Computed values

[scalar-relativistic LDA] isolated Co⁰–Re⁰ atom pair, lowest electronic state found, head-on collision, vs. center-of-mass energy (remark: not checked against measurements; lacks spin-orbit coupling, which matters here): distance of closest approach r_0 at E = 1 eV = 1.576 Å, distance of closest approach r_0 at E = 3 eV = 1.524 Å, distance of closest approach r_0 at E = 10 eV = 1.408 Å, distance of closest approach r_0 at E = 30 eV = 1.252 Å, distance of closest approach r_0 at E = 100 eV = 1.046 Å
[scalar-relativistic Hartree-Fock] isolated H⁰–I⁰ atom pair, lowest electronic state found, head-on collision, vs. center-of-mass energy (remark: not checked against measurements): distance of closest approach r_0 at E = 1 eV = 1.203 Å, distance of closest approach r_0 at E = 3 eV = 1.131 Å, distance of closest approach r_0 at E = 10 eV = 0.983 Å, distance of closest approach r_0 at E = 30 eV = 0.790 Å, distance of closest approach r_0 at E = 100 eV = 0.547 Å, distance of closest approach r_0 at E = 300 eV = 0.3622 Å
[scalar-relativistic r2SCAN] isolated Ru⁰–Sb⁰ atom pair, lowest electronic state found, head-on collision, vs. center-of-mass energy (remark: not checked against measurements): distance of closest approach r_0 at E = 1000 eV = 0.709 Å, distance of closest approach r_0 at E = 3000 eV = 0.511 Å
[scalar-relativistic CCSD(T)] isolated N⁰–K⁰ atom pair, lowest electronic state found, head-on collision, vs. center-of-mass energy (remark: not checked against measurements): distance of closest approach r_0 at E = 1 eV = 1.798 Å, distance of closest approach r_0 at E = 3 eV = 1.555 Å, distance of closest approach r_0 at E = 10 eV = 1.197 Å, distance of closest approach r_0 at E = 30 eV = 0.963 Å, distance of closest approach r_0 at E = 100 eV = 0.743 Å, distance of closest approach r_0 at E = 300 eV = 0.542 Å
[scalar-relativistic LDA] isolated C⁰–Ta⁰ atom pair, lowest electronic state found, head-on collision, vs. center-of-mass energy (remark: not checked against measurements; lacks spin-orbit coupling, which matters here): distance of closest approach r_0 at E = 1 eV = 1.295 Å, distance of closest approach r_0 at E = 3 eV = 1.261 Å, distance of closest approach r_0 at E = 10 eV = 1.173 Å, distance of closest approach r_0 at E = 30 eV = 1.032 Å, distance of closest approach r_0 at E = 100 eV = 0.829 Å
[scalar-relativistic ωB97M-V] isolated Mn⁰–Rh⁰ atom pair, lowest electronic state found, head-on collision, vs. center-of-mass energy (remark: not checked against measurements): distance of closest approach r_0 at E = 1 eV = 1.755 Å, distance of closest approach r_0 at E = 3 eV = 1.643 Å, distance of closest approach r_0 at E = 10 eV = 1.458 Å, distance of closest approach r_0 at E = 30 eV = 1.246 Å, distance of closest approach r_0 at E = 100 eV = 1.014 Å, distance of closest approach r_0 at E = 300 eV = 0.803 Å
[scalar-relativistic MP2] isolated Cr⁰–Os⁰ atom pair, lowest electronic state found, head-on collision, vs. center-of-mass energy (remark: not checked against measurements): distance of closest approach r_0 at E = 300 eV = 0.842 Å, distance of closest approach r_0 at E = 1000 eV = 0.636 Å, distance of closest approach r_0 at E = 3000 eV = 0.4585 Å
[scalar-relativistic r2SCAN] isolated Zn⁰–Sb⁰ atom pair, lowest electronic state found, head-on collision, vs. center-of-mass energy (remark: not checked against measurements): distance of closest approach r_0 at E = 1000 eV = 0.636 Å, distance of closest approach r_0 at E = 3000 eV = 0.4572 Å
[scalar-relativistic LDA] isolated Ru⁰–Cs⁰ atom pair, lowest electronic state found, head-on collision, vs. center-of-mass energy (remark: not checked against measurements): distance of closest approach r_0 at E = 1000 eV = 0.716 Å, distance of closest approach r_0 at E = 3000 eV = 0.517 Å
[scalar-relativistic Hartree-Fock] isolated Ge⁰–Br⁰ atom pair, lowest electronic state found, head-on collision, vs. center-of-mass energy (remark: not checked against measurements): distance of closest approach r_0 at E = 1000 eV = 0.603 Å, distance of closest approach r_0 at E = 3000 eV = 0.4193 Å
[scalar-relativistic PBE0] isolated Pd⁰–Ag⁰ atom pair, lowest electronic state found, head-on collision, vs. center-of-mass energy (remark: not checked against measurements): distance of closest approach r_0 at E = 1 eV = 2.038 Å, distance of closest approach r_0 at E = 3 eV = 1.909 Å, distance of closest approach r_0 at E = 10 eV = 1.699 Å, distance of closest approach r_0 at E = 30 eV = 1.467 Å, distance of closest approach r_0 at E = 100 eV = 1.191 Å, distance of closest approach r_0 at E = 300 eV = 0.938 Å
[scalar-relativistic Hartree-Fock] isolated Kr⁰–Te⁰ atom pair, lowest electronic state found, head-on collision, vs. center-of-mass energy (remark: not checked against measurements): distance of closest approach r_0 at E = 1 eV = 2.838 Å, distance of closest approach r_0 at E = 3 eV = 2.341 Å, distance of closest approach r_0 at E = 10 eV = 1.885 Å, distance of closest approach r_0 at E = 30 eV = 1.569 Å, distance of closest approach r_0 at E = 100 eV = 1.233 Å, distance of closest approach r_0 at E = 300 eV = 0.946 Å
[scalar-relativistic LDA] isolated Na⁰–Sr⁰ atom pair, lowest electronic state found, head-on collision, vs. center-of-mass energy (remark: not checked against measurements): distance of closest approach r_0 at E = 1 eV = 2.511 Å, distance of closest approach r_0 at E = 3 eV = 2.062 Å, distance of closest approach r_0 at E = 10 eV = 1.615 Å, distance of closest approach r_0 at E = 30 eV = 1.288 Å, distance of closest approach r_0 at E = 100 eV = 0.945 Å, distance of closest approach r_0 at E = 300 eV = 0.698 Å
[scalar-relativistic ωB97M-V] an isolated pair of neutral Cl and Pd atoms, lowest electronic state found, head-on collision, by centre-of-mass energy (remark: not checked against measurements): distance of closest approach r_0 at E = 1 eV = 1.727 Å, distance of closest approach r_0 at E = 3 eV = 1.649 Å, distance of closest approach r_0 at E = 10 eV = 1.483 Å, distance of closest approach r_0 at E = 30 eV = 1.270 Å, distance of closest approach r_0 at E = 100 eV = 1.013 Å, distance of closest approach r_0 at E = 300 eV = 0.796 Å
[scalar-relativistic ωB97M-V] isolated Ar⁰–Tc⁰ atom pair, lowest electronic state found, head-on collision, vs. center-of-mass energy (remark: not checked against measurements): distance of closest approach r_0 at E = 1000 eV = 0.560 Å, distance of closest approach r_0 at E = 3000 eV = 0.3831 Å
[scalar-relativistic ωB97M-V] isolated K⁰–Ga⁰ atom pair, lowest electronic state found, head-on collision, vs. center-of-mass energy (remark: not checked against measurements): distance of closest approach r_0 at E = 1 eV = 2.262 Å, distance of closest approach r_0 at E = 3 eV = 1.976 Å, distance of closest approach r_0 at E = 10 eV = 1.613 Å, distance of closest approach r_0 at E = 30 eV = 1.302 Å, distance of closest approach r_0 at E = 100 eV = 0.991 Å, distance of closest approach r_0 at E = 300 eV = 0.731 Å